formula	space group	theory	result
trigonal Br6Na3Sc	P-31c	r2SCAN+rVV10	energy of the self-trapped hole level above the valence band maximum 2.37 eV; hole self-trapping energy 0.831 eV
triclinic BHO9P2RbSc	P-1	r²SCAN	energy of the self-trapped hole level above the valence band maximum 3.33 eV; hole self-trapping energy 0.848 eV
rhombohedral Cl6Li3Tl	R3	r²SCAN	energy of the self-trapped hole level above the valence band maximum 2.77 eV; hole self-trapping energy 0.942 eV
monoclinic Cs3HSe2	P21/c	r2SCAN+rVV10	energy of the self-trapped hole level above the valence band maximum 0.59 eV; hole self-trapping energy 0.23 eV
tausonite (O3SrTi)	-	r²SCAN	energy of the self-trapped hole level above the valence band maximum 0.88 eV; hole self-trapping energy 0.154 eV
Sb2(SeO3)3	P21/c	r²SCAN	energy of the self-trapped hole level above the valence band maximum 1.94 eV; hole self-trapping energy 0.78 eV
monoclinic O4PSb	P21/m	r2SCAN+rVV10	energy of the self-trapped hole level above the valence band maximum 1.60 eV; hole self-trapping energy 0.425 eV
åkermanite (Ca2MgO7Si2)	-	r²SCAN	energy of the self-trapped hole level above the valence band maximum 2.88 eV; hole self-trapping energy 1.202 eV
orthorhombic LiO4SiTm	Pnma	r²SCAN	energy of the self-trapped hole level above the valence band maximum 2.43 eV; hole self-trapping energy 0.954 eV
cubic Ba4NaO12Sb3	Im-3m	r2SCAN+rVV10	energy of the self-trapped hole level above the valence band maximum 1.46 eV; hole self-trapping energy 0.441 eV
monoclinic Ca3O6Te	P21/c	r²SCAN	energy of the self-trapped hole level above the valence band maximum 1.93 eV; hole self-trapping energy 0.73 eV; depth of the self-trapped hole level on O 1.93 eV
cubic Ga5O12Sc3	Ia-3d	r²SCAN	energy of the self-trapped hole level above the valence band maximum 2.40 eV; hole self-trapping energy 0.66 eV; depth of the self-trapped hole level on O 2.40 eV